Computed values

1. hydroxylated (0001) slab of wurtzite ZnO (bridging OH: 5.6 nm⁻²), surface Zn atom (bonded to 4 O, and to F of the adsorbate; 1.1 Å below the adsorbate-free surface's top heavy atom) beside reacted ClF3 (split into ClF2 (on O and Zn) and F (on Zn)), coverage 0.92 per nm²: r2SCAN ΔSCF on r2SCAN+rVV10 geometries (remark: its lab check passed, but had no case like this; the slab has an unscreened polarization field; the slab's own field lowers the top's lines by roughly 0.2 eV against the substrate's; its calibration, in a metal, may not carry over; other products may be lower) Zn 2p3/2 core-level binding energy (CLBE, from the surface's pre-adsorption vacuum level, aligned to one measured peak) 1024.29 eV